Calculated properties

BeSe in F-43m, cubic, under (111)[11-2] shear, all other stress components relaxed; r2SCAN meta-GGA (remark: this method missed its lab check; another distortion may set in much earlier); theoretical strength in shear τth (first local maximum of the Cauchy stress): 9.63 GPa; ratio of ideal shear strength to shear modulus: 0.204
SnAg3 in Pmmn, orthorhombic, D0a, axes ordered b < c < a, shear system (010)[001] with the remaining five stress components relaxed; RPBE (remark: the same calculation in r2SCAN missed its lab check); theoretical strength in shear τth (first local maximum of the Cauchy stress): 1.68 GPa